Simulation summary

Within HSE06, LaCu2Si [#166] is found to have a computed band gap of 0.00 eV.